Simulation summary

## YbCu2Si2 in I4/mmm
HISS results
calculated E$_{g}$: 0.00 eV
observed: band gap 0 eV (ThCr2Si2 type, a metal, no gap)

## Au$_{6}$Cu in P4/mmm, #123, neutral missing gold atom (v$_{\mathrm{Au}}$) (8-fold site), Cu-rich case, periodic cell with 28 atoms
HSE06 results
remark: doubtful: it includes the strain energy of another functional's geometry
formation energy: 0.91 eV

## TaMoAs$_{4}$ in Cm, #8
LDA results
density of states within about 0.4 eV of the Fermi energy: 0.444 states/eV per atom

## Na5HCl4 in R-3m, (11-20) surface, 7.8 Å film
PBEsol results
E$_{surf}$: 0.33 J/m²

## Nb$_{3}$SnS$_{6}$ in P6$_{3}$22, #182, neutral native niobium interstitial (Nb$_{\mathrm{i}}$), 40-atom cell, μ$_{i}$ = μ$_{i}$(pure element)
HSE06 results
remark: doubtful: it includes the strain energy of another functional's geometry
formation energy: 1.03 eV

## ordered Sc$_{0.5}$Ga$_{0.5}$N in R$\bar{3}$m, #166, (10$\bar{1}$0) surface plane, 3.6-Å-thick slab
PBEsol results
E$_{surf}$: 1.79 J/m²

## ordered Mg$_{0.25}$Cd$_{0.75}$TiN$_{2}$ in P1, #1
PET-OMat-S+D3(BJ) (machine-learned potential) results
average volume per atom: 13.5 Å^3/atom

## Y$_{2}$Fe$_{3}$Al in R$\bar{3}$m, #166, neutral iron antisite on the aluminum site (Fe$_{\mathrm{Al}}$), cell size N$_{atoms}$ = 24
r2SCAN results
mean radial shift ⟨Δr⟩ of the defect's first neighbours (negative if inward): -0.064 angstrom
largest atomic shift in the host crystal: 0.064 angstrom

## ordered In$_{0.25}$Ga$_{0.25}$Al$_{0.5}$N in C2/m, #12, neutral missing nitrogen atom (v$_{\mathrm{N}}$) (next to 3 Al, 2 Ga and 1 In), 32-atom cell, μ$_{i}$ = μ$_{i}$(pure element)
r²SCAN+rVV10+SOC results
formation energy: 4.02 eV

## ordered V$_{3}$W$_{0.5}$Mo$_{0.5}$ in Amm2, #38, iron atom occupying a molybdenum lattice site (Fe$_{\mathrm{Mo}}$), 1-in-4 replacement
r2SCAN results
length of lattice vector a: 4.319 angstrom
length of lattice vector b: 6.039 angstrom
c: 8.377 angstrom
mean dopant-site bond length (CN = 8): 2.563 angstrom
atomic volume change ΔΩ/Ω$_{0}$: -1.349 %

## TaV2Mn3 in P4/mmm, neutral Mn vacancy (next to 6 Mn, 4 Ta and 4 V), 24-atom cell
HSE06 results
density of states within about 0.4 eV of the Fermi energy: 0.250 states/eV per atom

## Cu2InAlO4 in Pmma, neutral Cu-on-In antisite, 32-atom cell
HSE06 results
calculated energy gap between occupied and unoccupied states: 0.000 eV
total magnetization of the cell: 2 μ_B
maximum local spin moment: 0.791 μ_B

## CoPS in Pmn21, (010) surface, 13.1 Å film
LDA results
remark: doubtful: it includes the strain energy of another functional's geometry
E$_{surf}$: 1.95 J/m²

## AcOH in R$\bar{3}$m, #166
HISS results
calculated width of the largest electronic gap close to E$_{F}$: 4.888 eV
calculated energy gap between occupied and unoccupied states: 4.888 eV

## BaGaAlS$_{4}$ in P4/nbm, #125
PBEsol results
bulk elastic modulus: 35 GPa

## Y$_{3}$Ir$_{2}$AgIn$_{3}$ in P$\bar{6}$2m, #189
r2SCAN results
length of lattice vector a: 7.659 angstrom
c: 3.854 angstrom
volumetric mass density: 9.359 g cm⁻³
⟨d$_{NN}$⟩: 2.883 angstrom
min. internuclear distance: 2.809 angstrom

## ordered ZrTa$_{0.25}$Nb$_{0.75}$N$_{2}$ in Amm2, #38, carbon atom occupying a nitrogen lattice site (C$_{\mathrm{N}}$) (next to 3 Nb, 1 Ta and 2 Zr), 1-in-16 replacement
HSE06 results
density of states within about 0.4 eV of the Fermi energy: 0.322 states/eV per atom

## ordered MnRu$_{2}$Sb$_{0.5}$As$_{0.5}$ in P4/mmm, #123
TM results
remark: doubtful: it includes the strain energy of another functional's geometry
energy relative to the composition-weighted average of MnRu$_{2}$Sb and MnRu$_{2}$As in their Fm$\bar{3}$m forms: 7.778 meV/atom

## Ba3Ag5, (110) film, about 9 Å thick
mTASK results
density of states within about 0.2 eV of the Fermi energy: 0.386 states/eV per atom

## BaZrO$_{3}$ in R$\bar{3}$c, #167, (10$\bar{1}$0) surface plane, 3.4-Å-thick slab
HSE06 results
calculated E$_{g}$^dir: 4.955 eV
observed: bulk BaZrO3 (cubic perovskite, Pm-3m): smallest direct gap 5.3 eV (Gamma-Gamma)

## ordered Cd$_{0.6}$Zn$_{0.4}$Se$_{0.2}$Te$_{0.8}$ in Imm2, #44, (010) surface plane, 4.4-Å-thick slab
PBEsol results
E$_{surf}$: 0.26 J/m²

## LiTiP$_{2}$O$_{7}$ in P2$_{1}$, #4, arsenic atom occupying a phosphorus lattice site (As$_{\mathrm{P}}$) (site 2 of 2), 1-in-8 replacement
r2SCAN results
length of lattice vector a: 5.026 angstrom
length of lattice vector b: 8.257 angstrom
c: 7.037 angstrom
mean dopant-site bond length (CN = 4): 1.883 angstrom
atomic volume change ΔΩ/Ω$_{0}$: 1.860 %

## La$_{3}$In$_{5}$ in Cmcm, #63
r2SCAN results
density of states within about 0.4 eV of the Fermi energy: 0.699 states/eV per atom

## ordered MgSn$_{0.5}$Ge$_{0.5}$N$_{2}$ in Pc, #7
r²SCAN+rVV10 results
remark: doubtful: it includes the strain energy of another functional's geometry
energy relative to the composition-weighted average of MgGeN$_{2}$ and MgSnN$_{2}$ in their Pna21 forms: 5.264 meV/atom